Computed values

According to r2SCAN meta-GGA, an O atom (bonded to 1 In, 1 Ga and 1 Zn; 3.01 Å from the defect) at interstitial H (charge -1; as H on metal; nearest metals Zn at 1.7 Å, Zn at 1.8 Å, Zn at 3.5 Å, Ga at 3.6 Å and In at 3.7 Å) in a-InGaZnO4 at a low density of 5.24 g/cm³ (remark: such values missed their lab check; a learned potential made the glass; usually not the lowest form at this charge; includes a lasting rearrangement of the glass) has a ¹⁷O quadrupole coupling constant (C_Q) of 5.36 MHz and a η_Q of 0.24.